First-principles data

With WC, we obtain for AuInSb in No. 216 a lowest optical phonon frequency at Γ (imaginary shown as negative) of 97.70 cm^-1.

With HSE06, we obtain for the (11-20) face of Ba2Pt6AlP in No. 166 (9.8 Å thick) a computed energy gap of 0.00 eV.